Computed values

* Mg3Zn2O5 (space group C2/m): DFT-r2SCAN density 4.98 g/cm³, energy above competing phases 38 meV/atom, cohesive energy 4.63 eV/atom